Calculated properties

SrMoWS6 (space group No. 5); r2SCAN; energy of mixing from SrW2S6 and SrMo2S6 in the C2/m structure: -1.927 meV/atom